Simulation summary

| Crystal | Symmetry | System | Method | Remark | Result |
|---|---|---|---|---|---|
| Ag1 Al2 Au1 O4 | P-6m2 | - | PBEsol | - | direction-averaged hole mass mh (harmonic mean) 0.443 m₀ |
| MnNi5In4 | P4/mmm | - | PBEsol+SOC | - | magnetization M 0.40 μB per atom |
| Mn1 O6 Se1 Sr1 | P312 | at the lattice parameters of SrMnSO6 | ωB97X | - | magnetization M 0.33 μB per atom |
| Co1 Mo1 Ti2 | Fm-3m | - | HSE06 | - | average DOS within approximately ±0.2 eV of the Fermi level 0.456 states/eV per atom; mean Fermi velocity ⟨vF⟩ 5.644 10⁵ m/s |
| Ca1 Cl4 Sn1 | C2/m | +1.2% biaxial strain parallel to (100) | HSE06 | - | theoretical band-gap energy 3.81 eV |
| Al5 Ba1 Pd2 | Immm | - | PET-OMat-S (machine-learned potential) | - | volume 20.2 Å³/atom |
| C6 Hf1 Si2 Ti3 | P3m1 | - | PBEsol | - | volume 12.4 Å³/atom |
| Fe4 In1 Ti1 | F-43m | under biaxial strain of +2.4% in the (111) plane, other dimensions fixed | PBEsol | doubtful | avg. NN distance rNN 2.536 Å; shortest In nearest-neighbour distance 2.814 Å; distance from In to its farthest first-shell neighbor 2.977 Å |